Calculated properties

Calculations on a Be(C) center in carbon [#227] (charge 0, spin 1, about Cs symmetry, nucleus: C with 4 C at 1.53 to 1.55 Å, 2.41 Å from the atom with the most spin, mean of 6 alike) with r2SCAN on HSE06 geometries (remark: in a test radical the isotropic part was over 25% off the all-electron value) yield a carbon-13 contact hyperfine coupling of 10.0 MHz and a dipolar ¹³C hyperfine coupling constant T (A∥ = a_iso + 2T) of 2.70 MHz. Calculations on As(Si)–Cl(C) in 4H-silicon carbide [#186] (4H polytype, charge +1, spin 1/2, on the hexagonal site of C and the hexagonal site of Si, about Cs symmetry, nucleus: C with 4 Si at 1.86 to 1.89 Å, 4.39 Å from the atom with the most spin, mean of 2 alike) with PBEsol on HSE06 geometries yield a carbon-13 contact hyperfine coupling of 24.4 MHz, a dipolar ¹³C hyperfine coupling constant T (A∥ = a_iso + 2T) of 0.90 MHz and a site spin magnetisation (Voronoi-cell integration) of 0.013 electrons.